compound, method, work function [eV]
CaCu5-type Fe5Th (20-21), r2SCAN meta-GGA, 3.6